Computed values

crystal & symmetry & system & functional & result \\
\hline
ordered BeAl0.5Ga0.5SiP3 & P1, no. 1 & - & HSE06 hybrid DFT & mass per unit volume 2.785 g/cc; avg. NN distance r_NN 2.208 Å; lattice constant a 6.366 Å; cell length b 6.368 Å; c lattice constant 7.076 Å; mean distance between the phosphorus site and the 4 closest atoms 2.262 Å \\
VFe2B4 & Immm, no. 71 & - & GGA-PBEsol & mass per unit volume 6.329 g/cc; avg. NN distance r_NN 1.909 Å; lattice constant a 2.935 Å; cell length b 2.943 Å; c lattice constant 12.50 Å; mean distance between the vanadium site and the 12 closest atoms 2.286 Å \\
Cr3Ir & Pm-3n, no. 223 & biaxial ε_∥ = +1.5%, (001) plane & r2SCAN meta-GGA & mass per unit volume 11.64 g/cc; shortest Ir nearest-neighbour distance 2.571 Å; largest Ir–ligand distance in the first coordination shell 2.600 Å \\
Ta7CrAu4 & I4mm, no. 107 & - & r2SCAN meta-GGA & mass per unit volume 16.97 g/cc; avg. NN distance r_NN 2.790 Å; lattice constant a 4.681 Å; c lattice constant 18.81 Å; mean distance between the chromium site and the 14 closest atoms 2.990 Å \\
Cd7Cu & Cmmm & - & GGA-PBEsol & mass per unit volume 8.912 g/cc; avg. NN distance r_NN 2.790 Å; lattice constant a 7.685 Å; cell length b 14.29 Å; c lattice constant 2.886 Å; mean distance between the cadmium site and the 12 closest atoms 3.079 Å \\
Y6Au4AlGa & Cmmm & - & r2SCAN meta-GGA & mass per unit volume 8.486 g/cc; avg. NN distance r_NN 3.082 Å \\
HfVPt2Se8 & P2/m, no. 10 & ↑↓↑↓ spin stacking of (100) planes & r2SCAN+D3(BJ) & mass per unit volume 7.835 g/cc; avg. NN distance r_NN 2.538 Å \\
ZnHgSb & P63mc, no. 186 & - & GGA-PBEsol & mass per unit volume 9.066 g/cc; avg. NN distance r_NN 2.810 Å; lattice constant a 4.155 Å; c lattice constant 9.500 Å; mean distance between the mercury site and the 7 closest atoms 2.936 Å \\